Task: estimate the SOGGA result for the (010) facet of Al$_3$As$_2$In$_2$P$_3$ (space group No. 8) (8.1 Å slab) (remark: doubtful: it includes the strain energy of another functional's geometry).
Answer: surface energy 0.76 J m⁻²

Q: What does LDA give for the (010) facet of Ba$_5$S$_6$Sn (space group No. 12) (6.6 Å slab) (remark: doubtful: it includes the strain energy of another functional's geometry)?
A: The surface energy is 0.85 J m⁻².

Task: estimate the PBEsol result for the (110) facet of CsCl-type uranium arsenide (14.6 Å slab).
Answer: surface energy 1.17 J m⁻²

Q: What does PBEsol+D3(BJ) give for the (110) facet of C$_2$CuNa (space group No. 123) (10.5 Å slab) (remark: doubtful: it includes the strain energy of another functional's geometry)?
A: The surface energy is 0.36 J m⁻².

Task: estimate the r2SCAN result for the (110) facet of Fe$_4$RuTi$_5$ (space group No. 123) (6.3 Å slab) (remark: doubtful).
Answer: surface energy 2.48 J m⁻²

Q: What does PBEsol give for the (001) surface of CrRh2 (space group I4/mmm) (11.0 Å film)?
A: The surface energy is 2.34 J m⁻².

Task: estimate the HSE06 result for the (001) facet of C$_4$Ta$_2$Ti$_3$ (space group No. 12) (13.0 Å slab) (remark: doubtful: it includes the strain energy of another functional's geometry).
Answer: surface energy 2.79 J m⁻²

Q: What does HSE06 give for the (100) surface of Ni2CuIn (space group I-4m2) (9.3 Å film) (remark: doubtful: it includes the strain energy of another functional's geometry)?
A: The surface energy is 1.55 J m⁻².

Task: estimate the MACE-MPA-0 (machine-learned potential) result for the (11$\bar{2}$0) facet of AgBiSn (space group No. 166) (9.0 Å slab).
Answer: surface energy 0.36 J m⁻²

Task: estimate the rigid-ion Morse (force field) result for the (100) facet of GeO$_4$Ti (space group No. 119) (9.3 Å slab).
Answer: surface energy 1.76 J m⁻²

Q: What does PET-MAD-S 1.6 (machine-learned potential) give for the (101) surface of Pd2Al (space group I4/mmm) (14.1 Å film)?
A: The surface energy is 1.81 J m⁻².

Task: estimate the PBEsol result for the (010) facet of Nb$_3$Pd (space group No. 65) (8.7 Å slab).
Answer: surface energy 2.38 J m⁻²